DFT results

## Au7AgIn2Sn2 in C2/m, monoclinic, Sb atom occupying a Sn lattice site, 1 in 4
DFT-HSE06 results
remark: doubtful
substitutional energy: 0.0 eV

## Al2PSb in I-42d, tetragonal, S atom occupying a Sb lattice site, 1 in 10
PET-OMat-S (machine-learned potential) results
substitutional energy: -0.9 eV

## Ta4CoP in P4/mcc, C substituting for P, 1 in 4
DFT-PBEsol results
substitutional energy: 2.5 eV

## 2H-WTe2 in P63/mmc, Pt substituting for W, 1 in 8
rVV10 results
substitutional energy: 0.8 eV

## Cd2GeAs4 in Pnma, Mn substituting for As (4-fold site), 1 in 16
MACE-MPA-0 (machine-learned potential) results
substitutional energy: 1.8 eV

## Cu2CdSnS4 in Pmn21, Zn substituting for Cd, 1 in 4
DFT (LDA) results
remark: doubtful: it includes the strain energy of another functional's geometry
substitutional energy: -0.5 eV

## Fe3Al in Fm-3m, Cd substituting for Fe (next to 8 Fe), 1 in 24
PET-OMat-S (machine-learned potential) results
substitutional energy: 1.9 eV

## Ag2GeSeTe2 in Cm, monoclinic, Pb atom occupying a Ge lattice site, 1 in 6
PET-OMAD-S (machine-learned potential) results
substitutional energy: 0.2 eV

## Ti4Co7Ge6 in Im-3m, cubic, Ga atom occupying a Ge lattice site, 1 in 12
DFT-r2SCAN results
substitutional energy: 0.1 eV

## Ta3MoAs4P4 in Cm, monoclinic, W atom occupying a Ta lattice site (next to 5 As, 3 P and 3 Ta), 1 in 9
DFT-HSE06 results
substitutional energy: 1.4 eV

## Sr2NbO4 in I4/mmm, Zr substituting for Nb, 1 in 5
WC results
remark: doubtful: it includes the strain energy of another functional's geometry
substitutional energy: -2.1 eV

## Ti5Si2Bi in Fmmm, orthorhombic, Al atom occupying a Si lattice site, 1 in 8
DFT-HSE06 results
substitutional energy: 1.6 eV

## CaAs2 in Pnma, Si substituting for As (7-fold site), 1 in 16
r²SCAN+rVV10 results
remark: doubtful: it includes the strain energy of another functional's geometry
substitutional energy: 1.0 eV

## Y2NiN2 in I4/mmm, tetragonal, Co atom occupying a Ni lattice site, 1 in 5
DFT-HSE06 results
remark: doubtful: it includes the strain energy of another functional's geometry
substitutional energy: 0.1 eV

## NbIr4Al5 in P4/mmm, tetragonal, Cd atom occupying an Al lattice site (site 3 of 3), 1 in 20
DFT-r2SCAN results
substitutional energy: 2.8 eV

## TiSn3S8 in P3m1, trigonal, I atom occupying a S lattice site (site 7 of 8), 1 in 24
r²SCAN+rVV10 results
substitutional energy: 0.8 eV